According to PBEsol on HSE06 geometries, a tungsten-for-aluminum substitution (W_Al) in AlN (charge +2, spin 1/2, about Cs symmetry, nucleus: Al with 4 N at 1.87 to 1.96 Å, 3.23 Å from the atom with the most spin) (remark: the isotropic part lacks core polarization) has a ²⁷Al isotropic hyperfine coupling constant of 29.4 MHz and a ²⁷Al anisotropic hyperfine constant b (A∥ = a + 2b) of 3.14 MHz.

At the r2SCAN on HSE06 geometries level, copper at an interstitial site next to a magnesium-for-aluminum substitution (Cu_i–Mg_Al) in alpha-Al2O3 (charge -1, spin 1/2, about C3 symmetry, nucleus: Al with 3 O at 1.79 Å and 1 Cu at 2.12 Å, with the most spin) (remark: this charge is never the stable one; the isotropic part lacks core polarization) shows a ²⁷Al isotropic hyperfine coupling constant of 1126 MHz and a ²⁷Al anisotropic hyperfine constant b (A∥ = a + 2b) of 32.9 MHz.